Pd(CN)₂ (#65)
functional: HSEsol
total magnetic moment per atom: 0.00 Bohr magnetons per atom